DFT results

alpha-aluminium oxide, lanthanum incorporated on the aluminum sublattice (LaAl), neutral, La relaxed off the site by r2SCAN => on-site force constant of La (softest direction) 15.8 eV/Å², on-site force constant of La (intermediate direction) 35.8 eV/Å², on-site force constant of La (stiffest direction) 35.8 eV/Å²